1. α-cristobalite SiO2(101) surface with 4.9 single silanol groups per nm², band of the C-O stretch of CO bonded to Ru (the lower in wavenumber of 2 such; one mode per cell) at the reacting site after the step O-H* + RuCpEt(CO)2 → O-Ru(C5H5)(CO)2* + C2H6, A_cell = 1.6 nm²: rev-vdW-DF2 (remark: not checked against measurements; the product may have lower forms) surface-normal component of the infrared intensity per cell 56 km/mol
2. interstitial H near the interface of Al2O3 on cation-terminated In0.5Ga0.5As(001), 4.3 Å into the In0.5Ga0.5As from interface 1, the upper cation-terminated (001) face of In0.5Ga0.5As against Al2O3, bonded to 1 As at charge +1, bonded to 1 Ga at charge -1: HISS (remark: one site in one model; its depth differs with its charge; the same calculation in HSE06 missed its lab check) effective U for charge state 0 -0.69 eV
3. polar orthorhombic (Pca21) ZrO2 with La on 6.25% of the cation sites and compensating vacancies on 1.56% of the O sites, Zr30La2O63 SQS (one configuration), (111) film strained biaxially by -3%, collective polarization reversal, o-t-o path: HSE06 on r2SCAN+rVV10 geometries (remark: not checked against measurements; the tetragonal structure is distorted; the reversed state isn't stable) ΔE‡ to reach the t phase 4.0 meV per formula unit
4. dangling bond on a Ge atom back-bonded to three O atoms near the interface between nitrided GeO2 and Ge(001), 5.1 Å into the amorphous GeO2 from interface 1, total charge 0, reaction: Ge• + HCl → Ge-Cl + H: HSE06 (remark: one path at one site in one model; the released atom ends up bonded, not free; not checked against measurements) forward activation energy 0.91 eV, barrier height for the reverse reaction 1.19 eV, energy difference between final and initial states, E_f − Ei -0.28 eV
5. aqueous Ge(OH)3-OGe(OH)3 + HF2⁻ reaction (Ge–O cleavage, GeO2 cluster model), with 4 extra explicit water molecules and 1 M etchant, via an associative route: ωB97M-V/SMD//B3LYP-D4 (remark: this method missed its lab check; the change with temperature is unreliable) largest free energy barrier at 80 °C measured from the reactants or any preceding minimum 36.4 kJ mol⁻¹, log₁₀(k_TST/s⁻¹) per bond (80 °C, [etchant] = 1 M) 7.5
6. ZnTe in F-43m, no. 216, point defect Ge_{Zn}, neutral charge state, defect density 1×10²⁰ cm⁻³: r2SCAN + T-matrix and Boltzmann transport (remark: this method missed its lab check) κ_lat(200 K) 10.1 W m-1 K-1, κ_lat(400 K) 5.81 W m-1 K-1, κ_lat(600 K) 4.04 W m-1 K-1
7. amorphous InGaZnO4 generated with a cooling rate of 3 K/ps, O atom (bonded to 1 In and 3 Zn; 2.54 Å from the defect) at an O vacancy holding two H (charge 0; as two H on metals; the missing O was bonded to 2 In and 2 Zn; nearest metals In at 2.0 Å, Zn at 2.0 Å, Zn at 2.2 Å, In at 2.7 Å and Ga at 3.3 Å): r²SCAN (remark: not checked against measurements; a learned potential made the glass; with the core hole its sign may differ) O 1s binding energy shift in the initial-state approximation, relative to the O mean in the pristine film -0.03 eV, defect-induced initial-state shift in the O 1s binding energy of the same atom 0.31 eV
8. aqueous-phase Zn–O bond scission by HF in the Zn(OH)(H2O)2–OZn(OH)(H2O)2 cluster model of In-, Ga-, Zn- or Sn-based oxides (IGZO, ITO, etc.), 3 additional explicit water molecules, 1 M etchant, pathway in which the metal first binds the incoming group: ωB97M-V/C-PCM//B3LYP-D4 (remark: this method missed its lab check; includes the metal's uptake of water; the metal may hold too few waters; forms with a further bridge, which can be much lower, were left out) free energy of the pre-reaction complex with respect to the isolated reactants at 25 °C -38.7 kJ mol⁻¹
9. amorphous In-Ga-Zn oxide (In:Ga:Zn = 2:1:3), O atom (bonded to 1 In, 1 Ga and 1 Zn; 2.92 Å from the defect) at an O vacancy holding one H (charge -1; as H on metal; the missing O was bonded to 2 In and 1 Ga; nearest metals Ga at 2.0 Å, In at 2.4 Å, In at 2.4 Å, Zn at 3.1 Å and Ga at 3.1 Å): r²SCAN (remark: such values missed their lab check; a learned potential made the glass; it may ionize in a larger cell; metals trap two of the electrons, and in HSE06 such forms are almost never as stable as charge +1; includes a lasting rearrangement of the glass) C_Q (e²qQ/h) of ¹⁷O 5.58 MHz, η (EFG) 0.41
10. AlRu in Pm-3m, no. 221, isolated 1.12 nm thick (111) slab, 13 atomic planes, Al termination on each side, ordered O adsorption on the top surface at 6.5 atoms nm⁻², [10-1] transport at 300 K: r²SCAN (remark: not checked against measurements) width-normalized ballistic conductance 11.0 G₀/nm, ballistic conductance normalised to cross-sectional area 0.759 ×10¹⁵ S/m², conductance per unit cross section relative to bulk in the ballistic limit 0.557, conductivity normalised by its bulk value at the same constant τ 0.302, fraction of the adsorbate-free film's ballistic conductance along the same lattice direction 1.06
11. ZnO:Zr with compensating cation vacancies, layered hexagonal with the layers fixed flat, cation-site fractions 4.17% Zr and 4.17% vacant, fully relaxed Zn44Zr2O48 supercell, one special quasi-random structure: HSE06 on r2SCAN+rVV10 geometries (remark: not checked against measurements) ΔEv relative to wurtzite (anion alignment) -0.28 eV, ΔEc relative to wurtzite (anion-aligned) 0.03 eV
12. α-Al2O3 in R-3c, no. 167, Zr_{Al}–N_{O}, charge 0, C1 symmetry, local vibrational mode: the only one, mainly a stretch of Zr-N: r²SCAN proportion of the vibrational mode's kinetic energy localised on the nitrogen of the defect 0.77, squared amplitude of the normalized mass-weighted eigenvector on a Zr atom 1.91 Å from the defect N 0.04, vibration angle of the defect's N atom with respect to the c-axis 59 degrees
13. adsorbed SiH3SiH2SiH2 on a CoSi(100) surface terminated by cobalt and silicon and already carrying 2.6 acetylacetonate ligands per square nanometer, 1.56 nm² cell, acac: acetylacetonate: rev-vdW-DF2 q_ads (Bader) 0.01 e, work-function difference between the surface with and without the adsorbate 0.17 eV, highest harmonic wavenumber of the adsorbate 2116 cm⁻¹
14. a-C:H with 36 at.% H (modeled as C96H54), reaction C=C + NH3 → C(NH2)-CH of one molecule with one C=C bond, at one 1.35 Å bond picked for a low transition state and for a low product, with the attacked C bonded to 1 H and 2 C, and the double bond's other C to 1 H and 2 C at angles of 118° and 126° to the bond: PBE0-D3(BJ) on r2SCAN+rVV10 geometries (remark: the glass is a bond-switching model) calculated Γ-point band gap of the cell before the molecule is introduced 3.52 eV, calculated supercell band gap at Γ with the unreacted molecule nearby 3.50 eV, calculated gamma-point energy gap of the simulation cell at the TS geometry 2.81 eV, calculated HOMO–LUMO gap of the product cell at Γ 3.50 eV
15. monoclinic (P21/c) Hf0.5Zr0.5O2 with La on 9.38% of the cation sites and P on 9.38% of the cation sites, stress-free, one quasi-random Hf13Zr13La3P3O64 cell: r2SCAN+rVV10 (remark: not checked against measurements) calculated band gap (counting any defect levels) 4.1 eV
16. a single Mg adatom at a close-packed step of Ni(100): transition-state theory on RPBE (remark: the same calculation in r2SCAN+rVV10 missed its lab check on barriers) step-edge diffusion hop rate per path along the lower side of the step at 25 °C 1.8e+09 s⁻¹, step-edge diffusion hop rate per path along the lower side of the step at 100 °C 8.2e+09 s⁻¹, step-edge diffusion hop rate per path along the lower side of the step at 250 °C 4.7e+10 s⁻¹, step-edge diffusion hop rate per path along the lower side of the step at 400 °C 1.2e+11 s⁻¹
17. Si migration along the N-terminated Cu(111)/TiN(111) coincidence interface, 4:3 lattice match, 30° rotation, strains of -2.4% and -2.4% in TiN: RPBE (remark: the same calculation in r2SCAN missed its lab check; an idealized interface) E_seg relative to the most stable bulk Cu site (negative = bound) -0.31 eV
18. 4H-SiC in P63mc, Be on Si's site next to interstitial O, in its lowest form at each charge: HSEsol (remark: not checked against measurements) min eig(Pij), elastic dipole tensor, q = -1, EF − E_VBM = 0 (positive for expansion) 4.4 eV, second-largest principal value of the elastic dipole tensor Pij at q = -1 with the Fermi level at the valence band edge (positive sign for expansion) 5.9 eV, largest principal value of the elastic dipole tensor in charge state -1 with the Fermi level at the VBM (positive for lattice expansion) 25.1 eV
19. monoclinic HfO2 in P2_1/c, no. 14, V_{O}–Ti_{Hf}, 4-fold Hf-coordinated O site, mean distance 2.20 Å, total magnetic moment 1 μB for q = -1 and 2 μB for q = -2: r²SCAN (remark: such barriers missed their lab check, and real ones can be far lower) classical barrier for electron capture at charge state -1 (configuration-coordinate diagram) 0.06 eV
20. N atom at an interstitial site inside a suspended 2H-MoS2 monolayer: HSE06 (remark: the same atoms are lower as another defect; a charge is only barely stable; such values missed their lab check) charge-state transition level (+1/0) referenced to the VBM 0.15 eV, charge-state transition level (+1/0) under the CBM 2.07 eV, vacuum-aligned ε(+1/0) -6.23 eV
21. amorphous In-Zn mixed oxide with a molar In-to-Zn ratio of 1:2, In atom (bonded to 6 O; 3.64 Å from the defect) at interstitial H (charge +1; as a hydroxyl; nearest metals Zn at 2.4 Å, Zn at 2.5 Å, Zn at 2.6 Å, Zn at 2.7 Å and In at 2.7 Å): r²SCAN (remark: not checked against measurements; a learned potential made the glass; without the cell's charged background, about 0.2 eV higher per unit of positive charge; with the core hole its sign may differ) In 1s binding energy shift in the initial-state approximation, relative to the In mean in the pristine film -0.10 eV, defect-induced initial-state shift in the In 1s binding energy of the same atom 0.01 eV
22. an O vacancy near the interface of HfO2/SiO2 on Si(001) (model 2), 3.7 Å into the amorphous HfO2 from interface 3, the second interface of SiO2 with HfO2, at a site bonded to 3 Hf: HSE06 (remark: one site in one model) total spin magnetization in charge state 0 0.00 μB, minimum Hf–Hf distance across the vacancy (q = 0) 3.28 Å
23. uncovered (110) surface of TiO2 with the rutile structure, ordered monolayer of the alcohol C10H5F17O (R-OH → RO* + H*, R = 1H,1H,2H,2H-perfluorodecyl, H* on a surface anion), 2.61 molecules/nm², 1 per cell: rev-vdW-DF2 (remark: this kind of calculation missed its lab check; sensitive to the slab's thickness; such changes were mostly too negative) WF shift vs. uncoated substrate (flat-band vacuum-level step) -0.50 eV
24. near-interface nitrogen vacancy in the hBN/monolayer WSe2 heterostructure, 5.1 Å into the h-BN from interface 1, at a site bonded to 3 B: r2SCAN+rVV10 (remark: one site in one model; one charge is only metastable; includes a wider rearrangement of the stack; the same calculation in HSE06 missed its lab check) E(+1/0) − Ev, 1L-WSe2 1.52 eV
25. NiSi2 in Fm-3m, no. 225, solute Cu atoms, chemical-potential range limited by precipitation of the pure elements or by vacancies forming spontaneously, without other compounds as competing phases: RPBE on r2SCAN geometries (remark: not checked against measurements) Ni-rich equilibrium activation enthalpy of interstitial diffusion, with its most stable site as the zero of energy 3.98 eV, Si-rich equilibrium activation enthalpy of interstitial diffusion, with its most stable site as the zero of energy 3.51 eV
26. rutile SnO2, Al_{Sn}–Al_{Sn}, charge 0, spin 1, about C1 symmetry, nucleus: Sn with 6 O at 2.05 to 2.21 Å, 2.21 Å from the atom with the most spin: DD-PBE0 on HSE06 geometries Voronoi atomic spin population ρ -0.007 electrons
27. clean (111) surface of iridium, In atom (bonded to 3 Cl, and to Ir of the surface) of intact adsorbed InCl3, surface concentration Γ = 0.98 nm⁻²: PBEsol ΔSCF on r2SCAN+rVV10 geometries (remark: not checked against measurements; at best metastable, as a reacted form is lower) XPS chemical shift of In 3d5/2 vs. In bonded to 3 Cl in InCl3(g) (adsorbate-free surface work function added) -3.50 eV
28. decomposition of surface-bound Rh(CH2CHCH2)(CO)2 to surface-bound Rh(CH2CHCH)(CO)2 and H on Rh(211) with 7.5 coadsorbed CO per nm², lateral cell area: 1.07 nm²: harmonic transition-state theory on RPBE//rev-vdW-DF2 (remark: the barrier may be too high, as the path starts above the reactants' lowest state; the layer rearranges into a higher form than its reference, and a lower one may exist; may be too fast, as any rise to the separated fragments isn't counted) log10 of the reactive sticking coefficient at 300 °C, neglecting site blocking by the layer -22.6
29. ZB GaAs, Ga_{As}–As_{Ga}, charge -1, spin 1/2, about C3v symmetry, nucleus: Ga with 4 As at 2.44 to 2.46 Å, 2.46 Å from the atom with the most spin, mean of 6 alike: DD-PBE0 on HSE06 geometries (remark: this charge is never the stable one) Voronoi atomic spin population ρ 0.017 electrons
30. diamond cubic Si in Fd-3m, no. 227, Fe_{i}–Ga_{Si}, total magnetic moment 4 μB for q = +1 and 3 μB for q = 0: DD-r2SCAN (remark: the carrier changes its orbital on the way; from an extrapolated curve; such barriers missed their lab check, and real ones can be far lower) classical barrier for electron capture at charge state +1 (configuration-coordinate diagram) 2.04 eV, classical hole-capture energy barrier from the crossing of the configuration-coordinate curves, initial charge 0 0.05 eV
31. perovskite SrTiO3/SrZrO3 (001) superlattice, (1,3) stacking, σ = 0, Pc, pseudocubic setting, a ≤ b: PBEsol on r2SCAN+rVV10 geometries (remark: not checked against measurements) mean Sr Born charge Z* parallel to a 2.51 e, average Born effective charge of Sr along the b axis 2.51 e, average c-axis Born charge of strontium 2.53 e, mean Ti Born charge Z* parallel to a 5.36 e, average Born effective charge of Ti along the b axis 5.36 e, average c-axis Born charge of titanium 5.65 e
32. gas-phase protolysis WH2Cp2 + CH3CH2OH → WH2(CH3CH2O)Cp + CpH: ωB97M-V//ωB97X-D3(BJ) Eckart tunneling coefficient of the highest-lying transition state at 100 °C 3.2, Eckart tunneling coefficient of the highest-lying transition state at 200 °C 2, Eckart tunneling coefficient of the highest-lying transition state at 300 °C 1.6, Eckart tunneling coefficient of the highest-lying transition state at 400 °C 1.4